Computed values

We ran r²SCAN shifted to the HSE06 gap on tetragonal AgBS2 (I-42d, no. 122) and found that its refractive index perpendicular to the c axis at 589 nm is 2.76 and its refractive index for 589 nm light polarised parallel to the c-axis is 2.65. When beta-K2CO3 is calculated with GW (G0W0 from r²SCAN), the calculated energy gap is 7.46 eV. We ran DFT-r2SCAN on orthorhombic Sr3IrZn2 (Pnma, no. 62) and found that its volume is 30.1 Å3/atom. When tetragonal CrPd12Sb3 (P4/mmm, no. 123) is calculated with DFT-r2SCAN, the electron occupation of the 3d subshell per chromium atom is 4.8, the centroid of the occupied Cr 3d PDOS (EF = 0) is -1.47 eV, the electron occupation of the 4d subshell per palladium atom is 9.4, the centroid of the occupied Pd 4d PDOS (EF = 0) is -2.97 eV, the electron occupation of the 5s subshell per antimony atom is 1.6 and the centroid of the occupied Sb 5s PDOS (EF = 0) is -10.04 eV. When orthorhombic Ca6Cu2Zn (Immm, no. 71) is calculated with DFT-r2SCAN, the partial DOS of Ca 3d states at EF per eV and Ca atom is 0.76, the partial DOS of Cu 3d states at EF per eV and Cu atom is 0.052 and the partial DOS of Zn 3d states at EF per eV and Zn atom is 0.004. We ran DFT-r2SCAN on hexagonal Eu3WO6(BO3) (P63, no. 173) and found that its ab-plane hole mass is 20 m_0 and its hole effective mass along the c axis is 9.6 m_0. We ran DFT-r2SCAN on Gd2Te4O11 (C2/c) and found that its K/G is 1.51, its longitudinal speed of sound is 4.11 km/s, its transverse sound velocity is 2.44 km/s, its Debye velocity is 2.70 km/s, its T_Debye is 327 K and its amorphous limit of the lattice thermal conductivity is 0.83 W m⁻¹ K⁻¹. We ran DFT-r2SCAN on TaFeCoPt (Pmmm) and found that its ρλ product along the least favorable axis is 19.1 ×10⁻¹⁶ Ω m² and its spin polarization P of the electric current is -58 %. When hexagonal Hf2Ta3Ir (P63/mmc, no. 194) is calculated with DFT-r2SCAN, the modulus of the tantalum nuclear quadrupole coupling e²Qq/h is 664 MHz and the position of the highest-frequency peak in the tantalum NQR spectrum is 127 MHz. When rhombohedral La2SeS (R-3m, no. 166) is calculated with r²SCAN+rVV10, the Bader partial charge averaged over La sites is 1.55 e, the Bader partial charge averaged over Se sites is -1.47 e and the Bader partial charge averaged over S sites is -1.63 e. We ran DFT-r2SCAN on monoclinic Fe2Pd5Au2 (C2/m, no. 12) and found that its volume is 15.0 Å3/atom. When rhombohedral Ta12V (R-3m, no. 166) is calculated with DFT-r2SCAN, the electronic density of states at the Fermi level N(EF) is 0.75 per eV per atom. When BaMnCuAs2 (I-4m2) is calculated with DFT-r2SCAN, the rigidity modulus is 30.3 GPa, the Young's modulus E is 77.4 GPa, the Poisson coefficient is 0.28, the ρ_calc is 6.09 g/cc, the inverse volume compressibility is 57.3 GPa and the universal anisotropy index A^U is 0.56. We ran DFT-r2SCAN on ThCuAsO (P4/nmm) and found that its Bader partial charge averaged over Th sites is 2.41 e, its Bader partial charge averaged over Cu sites is 0.14 e, its Bader partial charge averaged over As sites is -1.17 e and its Bader partial charge averaged over O sites is -1.38 e. We ran r²SCAN+rVV10 on cubic Ba6Ge2ON (Fm-3m, no. 225) (remark: metallic, and in good metals electrons carry most of the heat) and found that its K/G is 1.73, its longitudinal speed of sound is 3.74 km/s, its transverse sound velocity is 2.14 km/s, its Debye velocity is 2.38 km/s, its T_Debye is 225 K and its amorphous limit of the lattice thermal conductivity is 0.45 W m⁻¹ K⁻¹. When Ca3Zn9Al2 (Immm) is calculated with DFT-r2SCAN, the partial DOS of Ca 3d states at EF per eV and Ca atom is 0.56, the partial DOS of Zn 3d states at EF per eV and Zn atom is 0.008 and the partial DOS of Al 3p states at EF per eV and Al atom is 0.36. When monoclinic La2Ag7Al3 (P2/m, no. 10) is calculated with DFT-r2SCAN, the CIELAB lightness L* is 80, the redness (a*) is -1, the b* (CIELAB color) is 11 and the chroma (C*ab) is 11. When rhombohedral La6Al7 (R-3m, no. 166) is calculated with DFT-r2SCAN, the volume is 25.2 Å3/atom. We ran DFT-r2SCAN on orthorhombic Sr3Pd2Ga2 (Pbcm, no. 57) and found that its formation energy is -0.65 eV/atom. When tetragonal V2FeRu3 (P4/mmm, no. 123) is calculated with DFT-r2SCAN, the μ_0M_s is 0.53 T and the Fermi-level spin polarization is -61 %. When orthorhombic CrTa4Te4 (Pbam, no. 55) is calculated with r²SCAN+rVV10, the nearest-neighbour spacing d(Cr–Cr) is 2.40 Å, the shortest Cr–Ta distance is 2.63 Å and the shortest Ta–Te distance is 2.84 Å. When triclinic CaFeF6 (P-1, no. 2) is calculated with r²SCAN+U, the rigidity modulus is 15.2 GPa, the Young's modulus E is 35.5 GPa, the Poisson coefficient is 0.17, the ρ_calc is 3.16 g/cc, the inverse volume compressibility is 13.9 GPa and the universal anisotropy index A^U is 11. When C22H22CoN4O6 (P-1) is calculated with r²SCAN+rVV10, the effective hole mass 2° away from the [101] direction is 5.0 m_0. When Zr2Pd2GaBi (I-42d) is calculated with DFT-r2SCAN, the energy separation ΔE to the next valence band is 0.00 eV. We ran r²SCAN shifted to the HSE06 gap on monoclinic Ba2SrTc2N6 (C2/m, no. 12) and found that its refractive index in the long-wavelength limit is 2.37, its electronic dielectric constant is 5.62, its RI at 589 nm is 2.52, its Δn (long-wavelength limit) is 0.351, its birefringence at a wavelength of 589 nm is 0.402 and its Abbe number Vd is 11. We ran r²SCAN+rVV10 shifted to the HSE06 gap on orthorhombic CsTlAg2Br4 (I222, no. 23) and found that its lowest photon energy with direct absorption coefficient α_dir ≥ 1 μm⁻¹ is 3.80 eV, its calculated offset of the absorption onset above the band gap is 0.72 eV, its lowest photon energy with direct absorption coefficient α_dir ≥ 10 μm⁻¹ is 4.16 eV, its α_direct at λ = 589 nm is 0.00 per μm and its ideal solar conversion efficiency of a 0.5 micron thick PV cell without phonon-assisted absorption is 0.2 %. When monoclinic Ca3MnBr2Cl6 (C2/m, no. 12) is calculated with DFT-HSE06, the calculated smallest direct gap is 5.43 eV. We ran DFT-HSE06 on orthorhombic RbMgRhF6 (Imma, no. 74) and found that its calculated energy gap is 3.74 eV. When orthorhombic RbNi4(PO4)3 (Pnnm, no. 58) is calculated with r²SCAN+U, the hole effective mass along the c axis is 0.91 m_0 and the mh* (∥ b) is 38 m_0. When tetragonal TaNi14Cu (P4/mmm, no. 123) is calculated with DFT-r2SCAN, the volume is 11.0 Å3/atom. Experimentally, Bi2TeO5 (smirnite, Aem2) has a density of 7.78 g/cm³ (specific gravity). We ran DFT-r2SCAN on monoclinic Bi2TeO5 (P21/c, no. 14) and found that its E above hull is 111 meV per atom, its cohesive energy Ec is 3.79 eV/atom, its ρ_calc is 7.74 g/cc and its formation energy E_f calculated with spin–orbit coupling (SOC) is -1.037 eV/atom. When C6H10O5 (C2) is calculated with r²SCAN+rVV10, the energy separation ΔE to the next valence band is 0.25 eV.